Calculated properties

Ti3Cr8Al (R3m) by r²SCAN => hyperbolic bandwidth 0.00 eV, absorptive part ε_2 of the interband dielectric function averaged from 800 to 2500 nm 54
MgTa2Rh3Sb3 (Cc) by r²SCAN => n(Ta 5d) per atom summed over filled states 3.8, Ta 5d-band center vs. VBM (occupied states) -2.46 eV, n(Rh 4d) per atom summed over filled states 8.4, Rh 4d-band center vs. VBM (occupied states) -3.10 eV, n(Sb 5s) per atom summed over filled states 1.5, Sb 5s-band center vs. VBM (occupied states) -10.09 eV